Computed values

| Compound | Case | Theory | Remark | Result |
|---|---|---|---|---|
| a free-standing (110) film of 6 cation layers cut from tetragonal (P42/nmc) HfO2 | indexed on a 3.6 × 3.6 × 5.2 Å cell, with 1 × (O replaced by 2 F) on each face per 26 Å² cell | HSE06 on r2SCAN+rVV10 geometries | not checked against measurements; it may have no barrier to the lower form; the bare film was held to its symmetry; only metastable | ΔE<sub>rxn</sub> per O exchanged for 2 F (clean-slab reference, HF consumed, H<sub>2</sub>O formed, negative if favored) -2.505 eV; ionization energy shift with respect to the bare film (referenced to the bulk band edge, average of both faces) 0.39 eV |
| a free-standing (011) film of 8 cation layers cut from polar orthorhombic (Pca21) ZrO2 | polar axis c, in-plane lattice relaxed, with areas as cut, with 1 × (OH⁻ added on the positive face and H⁺ added on the negative face) per 38 Å² cell | one-shot HSE06 on r2SCAN+rVV10 orbitals and geometries | not checked against measurements; rough, as the bare film leaves this phase | energy of reaction of the pristine film with H<sub>2</sub>O, per charge pair formed on its faces (negative if exothermic) 0.704 eV |